{"formula": "Hg6CdMgSe8", "sg": "Amm2", "xc": "PBE0", "calculated largest gap near E_F [eV]": 0.861, "calculated gap between the highest occupied and lowest unoccupied levels [eV]": 0.861}
{"formula": "(10-10) Ag5Se surface", "sg": "P-62m", "case": "4.4 Å film", "xc": "AM05", "DOS within ~0.2 eV of E_F [states/eV per atom]": 0.388}
{"formula": "(010) Cd3MgSSe3 surface", "sg": "Cm", "case": "4.2 Å film", "xc": "DFT-HSE06", "calculated VBM–CBM gap [eV]": 3.32}
{"formula": "Pt6YB2", "sg": "P-31m", "case": "gallium substitutional on boron, 1 in 6", "xc": "mBEEF", "remark": "doubtful: it includes the strain energy of another functional's geometry", "energy of substitution [eV]": 1.47}
{"formula": "Nb2Ta", "sg": "Cmmm", "case": "neutral tantalum antisite on the niobium site (next to 4 Nb and 4 Ta), 24-atom cell, Ta-rich", "xc": "DFT-HSE06", "remark": "doubtful: it includes the strain energy of another functional's geometry", "formation energy E_f [eV]": -0.06}
{"formula": "PdBa2O2F2", "sg": "I4/mmm", "xc": "MS-B86bl", "DOS within ~0.4 eV of E_F [states/eV per atom]": 0.407}
{"formula": "GaLa3O", "sg": "Pm-3m", "case": "chlorine substitutional on oxygen, 1 in 8", "xc": "WC", "remark": "doubtful: it includes the strain energy of another functional's geometry", "energy of substitution [eV]": 4.34}
{"formula": "(010) Pd2CoHf6 surface", "sg": "Amm2", "case": "6.9 Å film", "xc": "BEEF-vdW", "work function [eV]": 4.17}
{"formula": "AgCu2SbTe4", "sg": "I-42m", "case": "I substituting for Te, 1 in 20", "xc": "PET-OMAD-S (machine-learned potential)", "energy of substitution [eV]": -0.28}
{"formula": "Mo5Ta3", "sg": "P4/mmm", "case": "neutral tantalum antisite on the molybdenum site (next to 8 Mo), 32-atom cell, Ta-rich", "xc": "r2SCAN+SOC", "formation energy E_f [eV]": -0.49}
{"formula": "Zn4Ag", "sg": "C2/m", "xc": "DFT (LDA)", "DOS within ~0.2 eV of E_F [states/eV per atom]": 0.275}
{"formula": "Ni6Fe5Si", "sg": "C2/m", "case": "neutral nickel vacancy defect (next to 7 Fe, 4 Ni and 1 Si), 24-atom cell, from the pure elements", "xc": "DFT-r2SCAN", "formation energy E_f [eV]": 1.90}